DFT results

ωB97M-V//ωB97X-D3(BJ) run on gas-phase dissociative ionization e⁻ + GeMe3(NCO) → GeMe2(NCO)⁺ + CH3 + 2 e⁻ (remark: not checked against measurements) finished: thermochemical threshold at 0 K = 10.21 eV
r2SCAN + Landauer transport run on (101) symmetric tilt grain boundary about the [010] axis in θ-CuAl₂, with W replacing Cu, solute coverage of 4.34 nm⁻² (remark: this method missed its lab check on pure metals' clean boundaries; a lower structure of the clean boundary exists; the solute changed the boundary's structure; may not be converged) finished: added area-specific resistance vs. the undoped boundary = 1.79 fΩ m², RA product = 2.45 fΩ m², electron reflection coefficient R (mean) = 70.6 %, ballistic Landauer conductance per unit area = 0.2874 ×10¹⁵ S/m²
HSE06 on r2SCAN geometries run on amorphous oxide of Ga and Zn in the atomic ratio 2:1, O atom (bonded to 2 Ga and 1 Zn; 2.92 Å from the defect) at interstitial H (charge -1; as H on metal; nearest metals Zn at 1.7 Å, Zn at 1.8 Å, Zn at 1.9 Å, Ga at 3.1 Å and Ga at 3.5 Å) (remark: such values missed their lab check; a learned potential made the glass; usually not the lowest form at this charge; includes a lasting rearrangement of the glass) finished: nuclear quadrupole coupling constant C_Q of ¹⁷O = 4.96 MHz
DFT (r2SCAN) run on low-density a-InGaZnO₄ (ρ = 5.53 g/cm³), Zn atom (bonded to 3 O; to 4 O without the defect; 2.57 Å from the defect) at an O vacancy holding one H (charge -1; as H on metal; the missing O was bonded to 1 Ga and 2 Zn; nearest metals Ga at 1.8 Å, Zn at 2.1 Å, Zn at 2.6 Å, In at 2.9 Å and Ga at 3.1 Å) (remark: not checked against measurements; a learned potential made the glass; the structure isn't a minimum in HSE06; it may ionize in a larger cell; metals trap two of the electrons, and in HSE06 such forms are almost never as stable as charge +1; includes a lasting rearrangement of the glass; without the cell's charged background, about 0.2 eV higher per unit of positive charge; with the core hole its sign may differ) finished: initial-state zinc 1s core-electron binding energy minus its mean value in the film without defects = 0.78 eV, initial-state ΔBE(Zn 1s) vs. the same atom without the defect = 1.05 eV
hybrid DFT (HSE06) run on monoclinic zirconium(IV) oxide (space group #14), Si substituting for Zr, charge +1, spin 1/2, about C1 symmetry, nucleus: Zr with 7 O at 2.08 to 2.19 Å, 2.08 Å from the atom with the most spin finished: ⁹¹Zr nuclear quadrupole coupling constant (NQCC) = -39.5 MHz, asymmetry parameter η = 0.11, net unpaired spin inside the atomic Voronoi polyhedron = -0.019 electrons, integrated s spin density inside the atomic PAW sphere = -0.003 electrons, site-projected net spin of p character (PAW sphere) = -0.001 electrons, integrated d spin density inside the atomic PAW sphere = -0.015 electrons
hybrid DFT (HSE06) run on rutile germanium(IV) oxide, Ge vacancy defect, charge 0, spin 1, about Cs symmetry, nucleus: Ge with 6 O at 1.78 to 2.13 Å, 2.83 Å from the atom with the most spin (remark: a lower, rearranged state exists; the state is in doubt; the ground state is unsure; the isotropic part lacks core polarization) finished: isotropic component of the germanium-73 hyperfine tensor = 0.52 MHz, anisotropic ⁷³Ge hyperfine coupling constant b (A∥ = a + 2b) = -0.55 MHz
HSE06 at r2SCAN's lattice run on beta-trisilicon tetranitride (space group #176), C interstitial, charge +3, Cs symmetry, local vibrational mode: the highest of 3 finished: ν_harm = 1278 cm^-1
r2SCAN-D4/SMD//B3LYP-D4 run on the aqueous cleavage of the Si-O bond of Si(OSiH3)2(OH)-OH (a cluster model of SiO2) by H3PO4, 3 further explicit waters, etchant at 1 mol/L, associative path (remark: this method missed its lab check) finished: relative Gibbs energy of the pre-reactive complex (25 °C, separated reactants as zero) = 7.8 kJ/mol, G_rel of the 1st TS (forming Si–O bond, 25 °C, zero at separated reactants) = 46.4 kJ/mol, ΔG(INT1, adduct) at 25 °C relative to separated reactants = 37.1 kJ/mol, G(INT2, adduct) − G(separated reactants) at 25 °C = 56.0 kJ/mol, Gibbs free energy of TS3 (Si-O bond cleavage) relative to the separated reactants at 25 °C = 60.7 kJ/mol, Gibbs energy ΔG of the post-reactive complex relative to the reactants at infinite separation (25 °C) = 11.7 kJ/mol